Calculated properties

r2SCAN's bands with HSE06's correction to the gap (without spin-orbit coupling) run on BeNH [P4/nmm], temperature: 300, carriers: electrons, doping: 19 finished: calculated electronic band gap of the bands employed = 4.63 eV
r2SCAN's bands with HSE06's correction to the gap (without spin-orbit coupling) run on gallium(III) nitride (GaN), temperature: 300, carriers: holes, doping: 18 finished: calculated electronic band gap of the bands employed = 3.21 eV